Calculated properties

At the r²SCAN+rVV10 level, Sr6Bi2AsSe (P21/c) shows a distance between the nearest strontium and arsenic atoms of 2.99 Å, a distance between the nearest strontium and selenium atoms of 3.04 Å and a distance between the nearest strontium and bismuth atoms of 3.37 Å.
According to r²SCAN+rVV10, Ag2TaSe4 (P-42m) has a distance between the nearest tantalum and selenium atoms of 2.43 Å and a distance between the nearest silver and selenium atoms of 2.61 Å.
According to DFT (r2SCAN), Sc2TiIn3 (Cmmm) has a minimum Ti–Ti interatomic distance of 3.01 Å, a distance between the nearest titanium and indium atoms of 3.02 Å, a distance between the nearest scandium and indium atoms of 3.07 Å and a minimum Sc–Sc interatomic distance of 3.10 Å.
According to DFT (r2SCAN), Zr2N (P-3m1) has a distance between the nearest zirconium and nitrogen atoms of 2.28 Å.
According to DFT (r2SCAN), ScCu2Zn10 (Fmmm) has a minimum Cu–Cu interatomic distance of 2.48 Å, a distance between the nearest copper and zinc atoms of 2.48 Å, a minimum Zn–Zn interatomic distance of 2.48 Å and a distance between the nearest scandium and zinc atoms of 3.00 Å.
According to r²SCAN+rVV10, Ba2Sr4Sb3O2 (I4/mmm) has a distance between the nearest barium and oxygen atoms of 2.55 Å, a distance between the nearest strontium and oxygen atoms of 2.57 Å and a distance between the nearest strontium and antimony atoms of 3.36 Å.
At the r²SCAN+rVV10 level, Ba2NiBi5 (I4mm) shows a distance between the nearest nickel and bismuth atoms of 2.61 Å and a distance between the nearest barium and bismuth atoms of 3.56 Å.
According to r²SCAN+U, Fr3UCl6 (P21/c) has a distance between the nearest uranium and chlorine atoms of 2.77 Å and a distance between the nearest francium and chlorine atoms of 3.47 Å.
According to DFT (r2SCAN), Y4Co3 (R-3m) has a distance between the nearest yttrium and cobalt atoms of 2.87 Å.
At the DFT (r2SCAN) level, ScFeRh4Al2 (P4/mmm) shows a distance between the nearest iron and rhodium atoms of 2.59 Å, a distance between the nearest rhodium and aluminum atoms of 2.59 Å and a distance between the nearest scandium and rhodium atoms of 2.67 Å.
At the r²SCAN+rVV10 level, Cu2PuS3 (P21/m) shows a distance between the nearest copper and sulfur atoms of 2.29 Å and a distance between the nearest plutonium and sulfur atoms of 2.64 Å.
At the DFT (r2SCAN) level, Mg2In (Immm) shows a minimum Mg–Mg interatomic distance of 3.09 Å and a distance between the nearest magnesium and indium atoms of 3.13 Å.
At the r²SCAN+rVV10 level, Ba13Sn8Si6As22 (I-42m) shows a distance between the nearest silicon and arsenic atoms of 2.35 Å, a distance between the nearest tin and arsenic atoms of 2.72 Å and a distance between the nearest barium and arsenic atoms of 3.23 Å.
According to DFT (r2SCAN), V6PtAs (Pm-3) has a minimum V–V interatomic distance of 2.37 Å, a distance between the nearest vanadium and arsenic atoms of 2.66 Å and a distance between the nearest vanadium and platinum atoms of 2.67 Å.
According to DFT (r2SCAN), Rb2TlScF6 (R-3) has a distance between the nearest scandium and fluorine atoms of 2.02 Å, a distance between the nearest thallium and fluorine atoms of 2.70 Å and a distance between the nearest rubidium and fluorine atoms of 2.81 Å.
According to DFT (r2SCAN), RbK2PdF6 (P21/c) has a distance between the nearest palladium and fluorine atoms of 1.96 Å, a distance between the nearest potassium and fluorine atoms of 2.60 Å and a distance between the nearest rubidium and fluorine atoms of 2.69 Å.
According to DFT (r2SCAN), Sr2Zn3InGa4 (P-4m2) has a distance between the nearest zinc and gallium atoms of 2.51 Å, a distance between the nearest indium and gallium atoms of 2.72 Å and a distance between the nearest strontium and gallium atoms of 3.31 Å.
According to DFT (r2SCAN), Sr2RhCu3Ge4 (P-4m2) has a distance between the nearest copper and germanium atoms of 2.48 Å, a distance between the nearest rhodium and germanium atoms of 2.48 Å and a distance between the nearest strontium and copper atoms of 3.25 Å.
According to r²SCAN+rVV10, SrPdBi (Pnma) has a distance between the nearest palladium and bismuth atoms of 2.81 Å and a distance between the nearest strontium and palladium atoms of 3.32 Å.
According to DFT (r2SCAN), Ca13Pd2 (P-1) has a distance between the nearest calcium and palladium atoms of 2.82 Å and a minimum Ca–Ca interatomic distance of 3.96 Å.
According to DFT (r2SCAN), Hf4Ta2Ga3C3 (C2/c) has a distance between the nearest tantalum and carbon atoms of 2.16 Å, a distance between the nearest hafnium and carbon atoms of 2.26 Å and a distance between the nearest tantalum and gallium atoms of 2.82 Å.
According to DFT (r2SCAN), CrNi2Rh (Pmm2) has a distance between the nearest chromium and nickel atoms of 2.45 Å, a minimum Ni–Ni interatomic distance of 2.50 Å and a distance between the nearest nickel and rhodium atoms of 2.52 Å.
At the DFT (r2SCAN) level, Y5GeP4 (I4/m) shows a distance between the nearest yttrium and phosphorus atoms of 2.80 Å and a distance between the nearest yttrium and germanium atoms of 2.85 Å.
According to DFT (r2SCAN), Ca6Al3Si8N18 (P1) has a distance between the nearest silicon and nitrogen atoms of 1.68 Å, a distance between the nearest aluminum and nitrogen atoms of 1.83 Å and a distance between the nearest calcium and nitrogen atoms of 2.25 Å.